DFT results

The complex formed by a Hf dopant on an Al site and a Zr dopant on an Al site in AlN (charge -1, spin 1/2, about Cs symmetry, nucleus: Al with 4 N at 1.80 to 1.92 Å, 3.22 Å from the atom with the most spin, mean of 2 alike) was studied in DD-PBE0 on HSE06 geometries (remark: the isotropic part lacks core polarization), where its isotropic ²⁷Al hyperfine coupling a equals 25.2 MHz and its axial ²⁷Al hyperfine coupling b (A∥ = a + 2b) equals 1.46 MHz. Within r2SCAN on HSE06 geometries, the complex formed by a C dopant on an Al site and a Si dopant on an Al site in alpha-Al2O3 (charge +1, spin 1/2, about C3 symmetry, nucleus: Al with 6 O at 1.84 to 1.97 Å, 2.84 Å from the atom with the most spin, mean of 3 alike) (remark: the isotropic part lacks core polarization) is found to have an isotropic ²⁷Al hyperfine coupling a of 2.61 MHz and an axial ²⁷Al hyperfine coupling b (A∥ = a + 2b) of 0.96 MHz.